{"compound": "PdH₂", "space_group": "Fm3̄m, #225", "method": "DFT-HSE06", "V/N [Å³/atom]": 7}
{"compound": "TaNbSn4", "space_group": "I422", "method": "SevenNet-l3i5 (machine-learned potential)", "V/N [Å³/atom]": 23}
{"compound": "HgZn₃STe₃", "space_group": "R3m, #160", "method": "DFT-r2SCAN", "V/N [Å³/atom]": 28}
{"compound": "Na₂Sc₂As₂O", "space_group": "I4/mmm, #139", "system": "uniaxial [001] strain of +1.2%", "method": "DFT-PBEsol", "V/N [Å³/atom]": 20}